First-principles data

According to revTPSS, CN6SiZr8 in C2/m (remark: doubtful: it includes the strain energy of another functional's geometry) has a mixing energy relative to Zr4CN3 and Zr4SiN3 in the P2/m structure of 43.31 meV per atom.